Computed values

MnAm₂SbO₇ (Imma) by r2SCAN+U -> ⟨V_Bader⟩(Mn) 8.7 Å^3, ⟨V_Bader⟩(Am) 16.9 Å^3, ⟨V_Bader⟩(Sb) 9.2 Å^3, ⟨V_Bader⟩(O) 12.8 Å^3
C7H14NNaO9P2 (P-1) by r2SCAN+rVV10 shifted to the HSE06 gap -> direct absorption edge (α = 1 μm⁻¹) 4.57 eV, calculated absorption onset energy minus bandgap 0.03 eV, direct absorption edge (α = 10 μm⁻¹) 4.57 eV, coefficient of direct absorption for 589 nm light 0.00 per μm, η_max of an ideal 0.5 μm thick solar cell (direct transitions only) 0.0 %